tetragonal Y2Al [I4/mmm, #139] by r²SCAN -> maximum ρλ over the transport axes 31.7 ×10⁻¹⁶ Ω m²
orthorhombic La5RuZn2 [Pbam, #55] by r²SCAN -> average Bader charge of La 0.98 e, average Bader charge of Ru -2.00 e, average Bader charge of Zn -1.46 e
orthorhombic Y5ZrRu6 [Immm, #71] by r²SCAN -> cell volume per atom 19 Å³/atom
monoclinic Cs2CoPdO4 [C2/m, #12] by r2SCAN+U+rVV10 -> cell volume per atom 22 Å³/atom
orthorhombic MnRh4Ir [Cmmm, #65] by r²SCAN -> formation enthalpy -0.2 eV per atom
triclinic C9H6S2 [P-1, #2] by r2SCAN+rVV10 -> elastic constant C44 9.0 GPa, elastic constant C55 4.2 GPa, elastic constant C66 7.4 GPa, elastic constant C14 2.0 GPa, elastic constant C15 -0.6 GPa, elastic constant C16 -0.6 GPa
tetragonal Y3Ga2 [I4/mcm, #140] by r²SCAN -> Y 4d orbital occupancy per atom 1.9, occupied Y 4d band centre relative to EF -1.53 eV, Ga 4s orbital occupancy per atom 1.2, occupied Ga 4s band centre relative to EF -6.05 eV, Ga 4p orbital occupancy per atom 2.5, occupied Ga 4p band centre relative to EF -1.45 eV
monoclinic Pb4MnSb3O13 [Cm, #8] by r2SCAN+U -> formation enthalpy -1.6 eV per atom